| Formula | Case | Method | Remark | Total energy of the two-hydroxyl configuration minus that of the molecular configuration [eV] |
|---|---|---|---|---|
| water impurity in amorphous InGaZnO4 (one extra H2O, in molecular form or as two OH groups) | at a site beside a void where it rests at charge 0 as two hydroxyls, with O bonded to Ga at 1.96 Å, Zn at 2.12 Å, In at 2.40 Å, and O bonded to Ga at 1.98 Å, Zn at 1.99 Å | r2SCAN meta-GGA | a learned potential made the glass; not checked against measurements, and a related check on crystals missed; one site in one model | -0.41 |